Calculated properties

PBEsol+D3(BJ) predicts that a sheet of BiSbSe3 (space group R3m) (2 layers) has a cleavage energy of 0.71 J/m². DFT (PBEsol) gives a two-dimensional crystal of Mo1 Nb1 S4 (space group Cm, monoclinic) (thickness of 2 layers) a density of states within about 0.2 eV of the Fermi level of 0.494 states/eV per atom. PBE+D3(BJ) gives a two-dimensional crystal of Hf1 S2 Se2 Ta1 (space group Pm, monoclinic) (layer number N = 1) (remark: doubtful) a work function of 5.09 eV. DFT (PBEsol) gives a (0 1 0)-oriented surface of Al1 As2 In2 Sb1 (space group Imm2, orthorhombic) (4.3 Å thick layer) an ionization potential of 4.77 eV.